| Compound | Symmetry | Theory | Remark | Result |
|---|---|---|---|---|
| trigonal AgAuF | P3m1 | r2SCAN | - | shortest Ag–F distance 2.37 Å; shortest Au–F distance 2.67 Å |
| monoclinic Ag₂B₂Se₃S | C2 | r2SCAN | - | effective electron mass at 29° to the ab-plane normal 0.25 m_e; me* at 29° from a 0.38 m_e; effective electron mass in the b direction 0.41 m_e |
| orthorhombic Cu₅AgAu₄ | Pmmm | r2SCAN | - | unscreened Drude ħω_p 8.17 eV; unscreened plasma energy (minimum over polarisation directions) 7.86 eV; −ε′/ε″ (633 nm) 1.5; solar energy absorption of an opaque layer 21 %; daylight transmission at 10 nm thickness 43 %; width of the hyperbolic region 0.00 eV |
| orthorhombic RbK₂AlAs₂ | Ibam | r²SCAN+rVV10 | - | energy offset between the first and second valence bands 0.32 eV |
| tetragonal LaCdSbO | P4/nmm | r2SCAN | - | cell volume per atom 23.1 Å^3/atom |
| trigonal BaB₁₂H₁₂ | P31c | HSE06 | - | calculated energy band gap 6.96 eV |
| ZrV3S6 | P6322 | r2SCAN | - | calculated Eg (insulating spin channel) 0.54 eV |
| tetragonal La₂Ag₃ZnAl₄ | P4̄m2 | r2SCAN | - | elastic constant C11 144 GPa; elastic constant C12 34.9 GPa; elastic constant C13 66.5 GPa; elastic constant C33 111 GPa; elastic constant C44 47.3 GPa; elastic constant C66 32.9 GPa |
| rhombohedral Rb₂Na(CO₃)₂ | R3̄m | r2SCAN | - | shortest C–O distance 1.28 Å; shortest Na–O distance 2.39 Å; shortest Rb–O distance 2.93 Å |
| triclinic C₂₈H₂₀Cl₆FeN₄ | P1̄ | r²SCAN+rVV10 | - | average N Bader charge -1.29 e; average H Bader charge 0.10 e; average Fe Bader charge 0.84 e; average C Bader charge 0.13 e; average Cl Bader charge -0.20 e |
| rocksalt PmN | - | r2SCAN | 4f levels left out | E_hull 0.0 meV atom⁻¹; density ρ 7.94 g/cm3 |
| monoclinic Na₃Rh₂NpS₆ | C2/m | r2SCAN | - | shortest Rh–S distance 2.44 Å; shortest Na–S distance 2.71 Å; shortest Np–S distance 2.72 Å |